DFT results

Calculations on a surface Ti atom (bonded to 8 Si, and to Cl of the adsorbate; 0.1 Å above the adsorbate-free surface's top heavy atom; one of 2 alike) beside intact adsorbed MoCl5 on bare C54-TiSi2(001) (coverage 0.64 per nm²) with PBEsol ΔSCF on r2SCAN+rVV10 geometries (remark: its lab check passed, but had no case like this; the thin slab distorts; the surface is metastable, as it has a lower form; its calibration, in a metal, may not carry over; at best metastable, as a reacted form is lower) yield a core-level Ti 2p3/2 binding energy (from the Fermi level, calibrated to one measured line) of 453.97 eV. With r2SCAN + one-dimensional multiphonon theory with HSE06 coupling, we obtain for a nickel atom occupying a silicon lattice site in sinoite (disilicon dinitride oxide) (spin-polarized, total moment 5 μB at charge state +1 and 4 μB at charge state 0) (remark: the spin is unsure; one charge would lose its carrier to a band; from an extrapolated curve; such values missed their lab check badly, and real capture can be far faster) a direct multiphonon capture cross-section at 300 K (hole capture at charge 0) of 3.9e-17 cm². With PBEsol + Landauer transport, we obtain for N at the Σ3 (110) twist grain boundary in bcc W (interstitial, 4.69 solute atoms per nm²) (remark: the same calculation in r2SCAN missed its lab check on pure metals' clean boundaries; the functionals differ widely on the added resistance; may not be converged) a specific resistance added to the clean boundary's of 0.020 fΩ m², a specific resistance of 1.37 fΩ m², a mean electron reflection probability of 54.8 % and a Landauer conductance per area of 0.4005 ×10¹⁵ S/m². With rev-vdW-DF2, we obtain for an ordered monolayer of the carboxylic acid C9H18O2 (R-COOH → RCOO* + ½ H2, R = octyl) on Pd(111) (clean surface) (3.81 molecules/nm², 1 per cell) (remark: not checked against measurements; r2SCAN+rVV10's magnetism here may be an artefact) a reaction energy per molecule (from the uncoated surface and the gas, negative if favourable) of -0.94 eV, a reaction energy per area (from the uncoated surface and the gas, negative if favourable) of -3.6 eV/nm² and a work function of the uncoated surface of 5.60 eV. With HSE06, we obtain for a hafnium atom occupying an indium lattice site neighboring interstitial oxygen in bixbyite indium(III) oxide (Ia-3) (ground-state structure at each charge state q) (remark: not checked against measurements) a relaxation volume (charge +1, Fermi level at the valence band top) of 6.7 Å³, a relaxation volume (charge +1, Fermi level at the conduction band bottom) of 12.6 Å³, a slope of the formation energy with tensile biaxial strain in the (001) plane (charge +1, Fermi level at the valence band top, minimum over orientations) of -92 meV/%, a slope of the formation energy with tensile biaxial strain in the (001) plane (charge +1, Fermi level at the valence band top, maximum over orientations) of -45 meV/%, a slope of the formation energy with tensile strain under uniaxial stress along [110] (charge +1, Fermi level at the valence band top, minimum over orientations) of -53 meV/% and a slope of the formation energy with tensile strain under uniaxial stress along [110] (charge +1, Fermi level at the valence band top, maximum over orientations) of -5 meV/%. With HSE06 ΔSCF on r2SCAN geometries, we obtain for an O atom (of a hydroxyl; neighbours Ga at 2.06 Å (which has 6 O), Ga at 2.08 Å (4 O), In at 2.23 Å (6 O); H at 1.034 Å; 1.03 Å from the defect) at interstitial H (charge -1; as a hydroxyl; nearest metals In at 2.5 Å, In at 2.5 Å, Ga at 2.5 Å, Ga at 2.6 Å and In at 2.6 Å) in amorphous In-Ga-O with In:Ga = 1:2 (remark: a learned potential made the glass; metals trap two of the electrons, and in HSE06 such forms are almost never as stable as charge +1; without the cell's charged background, about 0.2 eV higher per unit of positive charge) a core-level O 1s binding-energy shift (relative to its element's mean in the defect-free film) of 0.25 eV. Calculations on an O atom (bonded to 2 In and 2 Zn; 2.66 Å from the defect) at an O vacancy with one H 2.1 Å away (charge -1; as H on metal; the missing O was bonded to 1 Ga and 3 Zn; the metals nearest to the vacant site are Ga at 1.5 Å, Zn at 1.7 Å, Zn at 1.8 Å, Zn at 2.0 Å and Zn at 3.3 Å) in amorphous InGaZnO_x (In/Ga/Zn molar ratio 1/1/2) with r2SCAN (remark: not checked against measurements; a learned potential made the glass; it may ionize in a larger cell; metals trap two of the electrons, and in HSE06 such forms are almost never as stable as charge +1; without the cell's charged background, about 0.2 eV higher per unit of positive charge; with the core hole its sign may differ) yield an initial-state O 1s binding-energy shift (relative to its element's mean in the defect-free film) of 0.12 eV and an initial-state O 1s binding-energy shift (relative to the same atom without the defect) of -0.05 eV. With rev-vdW-DF2//r2SCAN+rVV10, we obtain for the removal of one surface atom as SiH4(g) on initially bare Si0.5Ge0.5(100), with buckled dimers (p(2×2)), after adsorbing 9.8 H per nm² (1.23 nm² cell) (remark: not checked against measurements; a rebuilt layer, which a real surface needn't reach; an upper bound; one random arrangement of the alloy) a removal energy (at the easiest site found, with any ligands taken from the surface) of 2.65 eV. With detailed balance with unit sticking on rev-vdW-DF2, we obtain for CoH(PF3)4 on Co/Si-terminated CoSi2(110) (remark: this method missed its lab check on binding energies) a log10 of the desorption rate constant in s⁻¹ (200 °C) of 12.5, a log10 of the desorption rate constant in s⁻¹ (300 °C) of 13.3 and a log10 of the desorption rate constant in s⁻¹ (400 °C) of 13.8. With r2SCAN, we obtain for an O vacancy holding one H in amorphous In-W-Zn oxide (In:W:Zn = 3:1:2) (charge +1, with H bonded to W at 1.93 Å, In at 1.96 Å, and 2.38 Å from the nearest O) (remark: a learned potential made the glass; this method's wavenumbers just missed their lab check) a highest harmonic wavenumber of H of 1321 cm-1 and a Bader charge of H of -0.45 e. Calculations on an Al atom (bonded to 3 C, and to O of the surface) of intact adsorbed AlMe3 on bare amorphous Al2O3 (coverage 0.90 per nm²) with r2SCAN on r2SCAN+rVV10 geometries (remark: one small patch, and a learned potential made the glass; at best metastable, as a reacted form is lower) yield a Bader charge of Al (ground state) of 2.33 e, a Bader charge of Al (with the core hole, counting its charge) of 2.44 e and an adsorbate's gain of Bader electrons with the core hole (which overstates the charge transfer) of 0.16. With HISS, we obtain for an aluminum atom occupying a gallium lattice site neighboring an oxygen vacancy defect in beta-gallium(III) oxide (C2/m) (CN(Ga site) = 6 O at 2.00 Å on average, CN(O site) = 3 Ga at 1.87 Å on average, total moment 1 μ_B in the +1 charge state and 0 μ_B in the 0 charge state, using the metastable structure of the +1 charge state) (remark: one charge is never the lowest (negative U); the pair isn't bound at some charges; such barriers missed their lab check, and real ones can be far lower) a Marcus capture barrier (electron capture at charge +1) of 0.22 eV. Calculations on an O atom (bonded to Mo; accepting an H bond from O; one of 2 alike) of intact adsorbed MoO2Cl2 on OH/H-terminated Ge(100)-(2×1) (one of each per dimer, all OH on the same side of the dimer row) (θ = 0.78 nm⁻²) with r2SCAN ΔSCF on r2SCAN+rVV10 geometries (remark: its lab check passed, but had no case like this; less sure, as electrons probably drifted into a level that the hole pulls down) yield a core-level O 1s binding energy (from the vacuum level of the adsorbate-free surface, calibrated to one measured line) of 535.84 eV. With r2SCAN+rVV10, we obtain for the ligand transfer F* + TaCl5 → Cl* + TaFCl4, which hands Cl to a top Zn atom (originally bonded to 4 F and 1 O) on fluorinated (10-10) facet of wurtzite-phase ZnO carrying 11.9 F per square nanometre (surface area of 1.34 nm² per cell) (remark: this method missed its lab check on barriers; a higher saddle may lie on the way; a lower path may exist; the surface is metastable, as it has a lower form) an activation barrier (from the adsorbed state) of 0.30 eV, a transition-state energy (relative to the separated reactants) of -1.50 eV and a reverse barrier (from the adsorbed products) of 0.57 eV. With r2SCAN+rVV10//rev-vdW-DF2, we obtain for SiCl4* → SiCl3* + Cl* on Si-terminated NiSi2(111) with 5.2 Cl nm⁻² preadsorbed (in-plane cell area 1.15 nm²) (remark: not checked against measurements) a reaction energy (each species adsorbed separately) of -0.31 eV. Calculations on an unsupported nanowire of diameter 0.46 nm with its axis along [10-10], made of Al3Ir (P6_3/mmc) (8 atoms per unit cell, composition Al6Ir2, T = 300 K, transport along the wire axis) with RPBE on rescaled r2SCAN geometries (remark: not checked against measurements; partly reconstructed from the ideal cut) yield a ballistic conductance of 2.79 G₀, a ballistic conductance per cross-sectional area of 1.28 ×10¹⁵ S/m², a ratio to the bulk's ballistic conductance per area of 5.01, a ratio to the bulk's conductivity (at the same constant relaxation time) of 4.07 and a share of the ballistic conductance in the majority spin channel of 62 %.